DFT results

amorphous SiO$_2$ with a surface OH density of 4.1 nm⁻², C atom (in a molecule with no bond to the surface; bonded to 3 H and Si; one of 3 alike) of intact adsorbed SiMe3(NEt2), adsorbate coverage of 0.69 per nm² by PBEsol ΔSCF on r2SCAN+rVV10 geometries (remark: not checked against measurements; one small patch, and a learned potential made the glass; the surface is metastable, as it has a lower form; at best metastable, as a reacted form is lower) → core-level C 1s binding-energy shift (relative to C bonded to 3 H and Si in gaseous SiMe3(NEt2)) -0.06 eV
clean Ru(0001), C atom (in C2H6N; bonded to 3 H and N; one of 2 alike) of the adsorbed product of the step SiMe3(NMe2) → SiMe3* + NMe2*, adsorbate coverage of 0.99 per nm² by RPBE ΔSCF on r2SCAN+rVV10 geometries (remark: not checked against measurements; the product may have lower forms) → core-level C 1s binding-energy shift (relative to C bonded to 3 H and N in gaseous SiMe3(NMe2), after adding the adsorbate-free surface's work function) -0.97 eV
fluorinated (001)-oriented m-HfO$_2$ slab with 7.6 bridge-bonded F atoms per nm², C atom (in C6H15O3Si; bonded to 3 H and C; one of 3 alike) of reacted Si(OEt)4 (split into C6H15O3Si (on Hf and O) and C2H5O (on Hf)), adsorbate coverage of 0.95 per nm² by PBEsol ΔSCF on r2SCAN+rVV10 geometries (remark: not checked against measurements; one of several forms of this termination; the surface is metastable, as it has a lower form; other products may be lower) → C 1s CLS referenced to C bonded to 3 H and C in the free Si(OEt)4 molecule 0.31 eV